CaBe2Ge2 (P4/nmm), (100) surface, 6.0 Å film; PBEsol+D3(BJ); DOS within ~0.2 eV of E_F: 0.364 states/eV per atom
(11-20) rhombohedral YLa surface (R3m), 7.4 Å film; DFT-PBE; DOS within ~0.2 eV of E_F: 1.670 states/eV per atom
rammelsbergite (NiAs2) (Pnnm); DFT-PBE; DOS within ~0.2 eV of E_F: 0.407 states/eV per atom
Li2LuIn (Fm-3m); DFT-PBEsol; DOS within ~0.2 eV of E_F: 0.224 states/eV per atom; mean Fermi velocity ⟨v_F⟩: 3.995 10⁵ m/s
cubic Nb (columbium) (Im-3m), (110) surface, 9.2 Å film; DFT (LDA); DOS within ~0.2 eV of E_F: 1.221 states/eV per atom
(110) cubic TlMgLi2 surface (Fm-3m), 7.1 Å film; DFT-PBEsol; DOS within ~0.2 eV of E_F: 0.371 states/eV per atom
(10-10) hexagonal Pd6GeSi2 surface (P-62m), 22.7 Å film; DFT-PBEsol; DOS within ~0.2 eV of E_F: 0.213 states/eV per atom
PbGeCSi (P3m1), (11-20) surface, 5.7 Å film; DFT-PBEsol; DOS within ~0.2 eV of E_F: 0.393 states/eV per atom
(110) CsCl-type SiRu surface, 4.1 Å film; RPBE; DOS within ~0.2 eV of E_F: 0.758 states/eV per atom
CsCl-type ruthenium monoaluminide; DFT-PBE; DOS within ~0.2 eV of E_F: 0.814 states/eV per atom; mean Fermi velocity ⟨v_F⟩: 5.438 10⁵ m/s
rhombohedral NiRu (R-3m); PW91; DOS within ~0.2 eV of E_F: 1.417 states/eV per atom
(10-10) hexagonal GaCoHf surface (P-62m), 17.9 Å film; DFT-PBEsol; DOS within ~0.2 eV of E_F: 0.752 states/eV per atom